Calculations on the (001) surface of Ca4Ir (I41/amd) (6.1 Å film) with HSE06 yield a D(E) averaged from about 0.4 eV below to about 0.4 eV above E<sub>F</sub> of 0.578 states/eV per atom.
With HSE06+D3(BJ), we obtain for a niobium-for-tantalum substitution in TaS<sub>2</sub> (tantalum disulphide) (R-3m, No. 166) (on 1 of 8 sublattice sites) a D(E) averaged from about 0.4 eV below to about 0.4 eV above E<sub>F</sub> of 0.353 states/eV per atom.